formula & system & method & remark & largest gap diameter with the least tightly bound molecule missing [Å] & projected vdW area of the molecules per unit surface area, overlaps counted once & maximum opening diameter [Å] & average elevation of the molecules' outermost atoms above the surface [Å] \\
\hline
clean Cu(111) & full inhibitor layer of butylphosphonic acid (bound by BuPO3H2 → PC4H10O3* + ½ H2), 1.48 nm² periodic slab, molecular surface concentration 5.4 nm⁻² & r²SCAN+rVV10 & - & 1.6 & 1 & 0.0 & 8.6 \\
amorphous SiO₂ with 4.1 OH per 100 Å² of surface & full inhibitor layer of butyltrihydroxysilane (bound by Si(nBu)(OH)3 + H* → SiC4H11O2* + H2O), 1.45 nm² periodic slab, molecular surface concentration 2.8 nm⁻² & r²SCAN+rVV10 & one patch of a glass that a learned potential made; the slab has a lower form & 3.5 & 0.89 & 2.5 & 4.8 \\
bare W(110) & full inhibitor layer of methoxytrimethylsilane (bound by SiMe3(OMe) → SiC4H11O* + ½ H2), 1.48 nm² cell, 2.7 molecules per nm² & r²SCAN+rVV10 & a molecule has in effect broken & 4.8 & 0.95 & 1.2 & 5.2 \\
TiN(111), with a full layer of O in the places of the next N, and H on one O in three & full inhibitor layer of trimethoxy(propyl)silane (bound by Si(nPr)(OMe)3 + H* → SiC5H13O2* + CH4O), 1.62 nm² cell, 1.8 molecules per nm² & r²SCAN+rVV10 & - & 6.4 & 0.82 & 3.6 & 4.8 \\
clean Ru(0001) & full inhibitor layer of hexamethyldisilazane (bound by SiMe3(NHSiMe3) → Si2C6H18N* + ½ H2), 1.57 nm² periodic slab, molecular surface concentration 1.9 nm⁻² & r²SCAN+rVV10 & - & 4.9 & 0.91 & 1.9 & 6.5 \\